{"formula": "AuK3O2", "sg": "P42/mnm, tetragonal", "xc": "r²SCAN", "field gradient Vzz (Au) [×10²¹ V/m²]": -59.5, "field gradient's asymmetry (Au)": 0.03, "quadrupole coupling size (Au) [MHz]": 787, "highest NQR line (Au) [MHz]": 393}
{"formula": "IrMn4Zr5", "sg": "P4/mmm, tetragonal", "xc": "r²SCAN", "field gradient Vzz (Ir) [×10²¹ V/m²]": 1.71, "field gradient's asymmetry (Ir)": 0.00, "quadrupole coupling size (Ir) [MHz]": 33.8, "highest NQR line (Ir) [MHz]": 16.9}